Compound  Symmetry  Case  Method  Remark  Result
wurtzite CdS  P6₃mc, hexagonal  -2% [0001] uniaxial strain  DFT-r2SCAN  -  E(ε) − E(0) 1.947 meV atom⁻¹; σ (uniaxial, tension positive) -1.216 GPa
Zr3Pd5AuAl3  Imm2  -  r²SCAN+SOC  -  theoretical electronic band gap 0.0 eV
AlBr₂I  P1̄, triclinic  at p = 6 GPa  r²SCAN+D3(BJ)  without LO-TO splitting  highest optical phonon frequency at Γ 450 cm⁻¹
W2TaMo3  Cmm2  -  DFT-HSE06  -  theoretical electronic band gap 0.0 eV
YGa₂  Cmcm, orthorhombic  in the unit cell of ScGa₂  DFT-r2SCAN  -  DOS near EF (about ±0.2 eV) 0.467 states/eV per atom
Ta₄VC₂N₃  P3m1, trigonal  -  DFT (LDA)  -  theoretical electronic band gap 0.0 eV
Sc₄In₂AsTe  Cmmm, orthorhombic  -  PET-OMat-S (machine-learned potential)  -  ΔHf -0.6 eV atom⁻¹
ZnIn₄P₄S  R3m, rhombohedral  -  rev-vdW-DF2  doubtful: the gap is so narrow that the bands may be inverted  hole conductivity effective mass (directional harmonic mean) 0.106 mₑ
Au₄H₄SeS₃  Cm, monoclinic  -  PET-OMat-S+D3(BJ) (machine-learned potential)  -  G_VRH 3.83 GPa; Young's modulus (Voigt–Reuss–Hill average) 10.87 GPa; highest zone-center phonon frequency of the computed cell 2419 cm⁻¹; Poisson's ratio from the Hill-averaged bulk and shear moduli 0.418
ZrPdGe  P6₃mc, hexagonal  -  DFT-r2SCAN  -  density 8.423 g/cm3; mean nearest-neighbour (NN) spacing 2.626 Å; lattice constant a 4.289 Å; lattice parameter c 6.688 Å; average distance from the Zr site to its 14 nearest neighbors 3.052 Å
TlGeSbI₆  P312, trigonal  -  vdW-DF2  -  ΔHf -0.9 eV atom⁻¹
Ge3Ga3Sb3Se2S  P31m  -  vdW-DF3-opt2  -  ΔHf -0.2 eV atom⁻¹
Ba₆SrCa₂Zn₃  Cmm2, orthorhombic  -  DFT-PBEsol  doubtful: it relaxed to a cell whose proportions differ from the given one's by over 8%  longitudinal acoustic velocity (polycrystalline average) 2.670 km/s; transverse acoustic velocity vT in polycrystalline form 1.616 km/s; elastic Debye temperature θD 155.1 K
Ba3NAs  P63/mmc  -  DFT-HSE06  -  theoretical minimum direct band gap 1.531 eV
MgCdSc₈Zr₂  I4/mmm, tetragonal  biaxial ε∥ = +1.6%, (110) plane  DFT-r2SCAN  -  lowest Γ-point phonon frequency excluding acoustic modes (imaginary reported as negative) 69.42 cm⁻¹
InVO₄  F4̄3m, cubic  -  PBEsol+U  -  theoretical electronic band gap 3.5 eV